| compound | symmetry | system | theory | volume [Å³ per atom] |
|---|---|---|---|---|
| BAl₄SbAs₄ | Imm2 | under 6 GPa pressure | PBEsol | 20.4 |